compound & space group & functional & result \\
\hline
orthorhombic Co$_{2}$RhAl$_{8}$ & Immm, #71 & r²SCAN & electrons per atom (filled shells, Co 3d) 8.1; band centre from the Fermi level (filled shells, Co 3d) -1.85 eV; electrons per atom (filled shells, Rh 4d) 8.5; band centre from the Fermi level (filled shells, Rh 4d) -3.47 eV; electrons per atom (filled shells, Al 3p) 2.2; band centre from the Fermi level (filled shells, Al 3p) -4.55 eV \\
Ti5NbBi2 & P-4m2 & r²SCAN & magnetisation 0.35 T; spin polarisation at Fermi level -16 % \\